First-principles data

## beta-gallium sesquioxide (space group C2/m), Zr_{Ga}-Ca_{Ga} pair, charge +1, spin 1/2, on the Ga site with 6 O at a mean 2.00 Å and the Ga site with 6 O at a mean 2.00 Å, about C1 symmetry
r2SCAN on HSE06 geometries results
combined contribution of all calcium atoms to the net spin magnetisation: 0.00 electrons
combined contribution of all gallium atoms to the net spin magnetisation: -0.02 electrons
combined contribution of all oxygen atoms to the net spin magnetisation: 1.02 electrons
combined contribution of all zirconium atoms to the net spin magnetisation: 0.00 electrons